Calculated properties

| Crystal | Symmetry | Case | Method | Remark | Result |
|---|---|---|---|---|---|
| monoclinic HfO2 | P21/c | pair made of a Ti-on-Hf substitution and interstitial N, net spin moment: 0 μB for charge +3, 1 μB for charge +2, metastable defect configuration for charge +2 | r2SCAN meta-GGA | it has rearranged away from the named sites; the host also self-traps holes; such values missed their lab check | free-to-bound emission linewidth at 0 K (hole capture in charge state +2) 0.52 eV |
| α-Al2O3 | R-3c | oxygen divacancy, total magnetization (μB): 0 for q = +2, 1 for q = +1 | HSE06 hybrid DFT | such values missed their lab check | PL FWHM (0 K, electron capture, initial charge +2) 0.67 eV; free-to-bound emission linewidth at 0 K (hole capture in charge state +1) 0.68 eV |
| diamond cubic Si | Fd-3m | pair made of Zn at a substitutional site and interstitial Cr, total magnetization (μB): 3 for q = +1, 4 for q = 0 | DD-r²SCAN | such values missed their lab check | PL FWHM (0 K, electron capture, initial charge +1) 0.10 eV; free-to-bound emission linewidth at 0 K (hole capture in charge state 0) 0.10 eV |
| 4H-SiC | - | pair made of a Cl-on-C substitution and interstitial H, C site with quasi-cubic stacking, spin magnetic moments of 1 μB in the +1 charge state and 0 μB in the 0 charge state, with the 0 state in a metastable atomic configuration | HISS | depends on the cell's size; such values missed their lab check | free-to-bound emission linewidth at 0 K (hole capture in charge state 0) 0.51 eV |
| hexagonal GaN | - | pair made of a Zn-on-Ga substitution and a missing N atom, total magnetization (μB): 1 for q = +1, 0 for q = 0 | DD-r²SCAN | one charge is never the lowest (negative U); such values missed their lab check | PL FWHM (0 K, electron capture, initial charge +1) 0.42 eV |
| wurtzite AlN | P63mc | Pt-on-Al substitution, total magnetization (μB): 2 for q = -1, 1 for q = -2 | DD-r²SCAN | such values missed their lab check | PL FWHM (0 K, electron capture, initial charge -1) 0.38 eV; free-to-bound emission linewidth at 0 K (hole capture in charge state -2) 0.42 eV |
| sinoite (Si2N2O) | - | N on the O site, total magnetization (μB): 1 for q = 0, 0 for q = -1 | DD-r²SCAN | such values missed their lab check | PL FWHM (0 K, electron capture, initial charge 0) 0.69 eV; free-to-bound emission linewidth at 0 K (hole capture in charge state -1) 0.67 eV |
| bixbyite In2O3 | - | As-on-O substitution, total magnetization (μB): 1 for q = +2, 0 for q = +1 | DD-r²SCAN | it has rearranged away from the named sites; one charge is never the lowest (negative U); such values missed their lab check | PL FWHM (0 K, electron capture, initial charge +2) 0.42 eV |
| monoclinic ZrO2 | P21/c | Ag-on-Zr substitution, total magnetization (μB): 1 for q = -2, 0 for q = -3 | r2SCAN meta-GGA | such values missed their lab check | PL FWHM (0 K, electron capture, initial charge -2) 0.45 eV |
| zincblende InP | F-43m | Cr-on-In substitution, total magnetization (μB): 3 for q = 0, 4 for q = -1 | DD-r²SCAN | such values missed their lab check | PL FWHM (0 K, electron capture, initial charge 0) 0.13 eV; free-to-bound emission linewidth at 0 K (hole capture in charge state -1) 0.13 eV |
| beta-Ga2O3 | C2/m | pair made of a C-on-O substitution and interstitial H, O site with 3 Ga ligands, mean bond length 1.91 Å, net spin moment 0 μB when the charge is +3 and 1 μB when it is +2, metastable geometry at charge +3 | HISS | it has rearranged away from the named sites; one charge is never the lowest (negative U); such values missed their lab check | PL FWHM (0 K, electron capture, initial charge +3) 0.56 eV |
| zircon-type HfSiO4 | - | Bi-on-Hf substitution, total magnetization (μB): 0 for q = +1, 1 for q = 0 | r2SCAN meta-GGA | such values missed their lab check | PL FWHM (0 K, electron capture, initial charge +1) 0.62 eV |
| ordered Hf0.5Zr0.5O2 | Pc | pair made of a Ta-on-Hf substitution and interstitial H, total magnetization (μB): 0 for q = +2, 1 for q = +1 | DD-r²SCAN | one charge is never the lowest (negative U); the pair isn't bound at some charges; the host also self-traps holes; such values missed their lab check | free-to-bound emission linewidth at 0 K (hole capture in charge state +1) 0.56 eV |
| periclase (MgO) | - | Pd-on-Mg substitution, total magnetization (μB): 2 for q = 0, 1 for q = -1 | r2SCAN meta-GGA | such values missed their lab check | free-to-bound emission linewidth at 0 K (hole capture in charge state -1) 0.68 eV |
| rutile TiO2 | P42/mnm | Ru-on-Ti substitution, total magnetization (μB): 2 for q = 0, 1 for q = -1 | HISS | depends on the cell's size; such values missed their lab check | PL FWHM (0 K, electron capture, initial charge 0) 0.57 eV |
| zincblende GaP | F-43m | Ir-on-Ga substitution, total magnetization (μB): 0 for q = +2, 1 for q = +1 | HISS | such values missed their lab check | PL FWHM (0 K, electron capture, initial charge +2) 0.17 eV |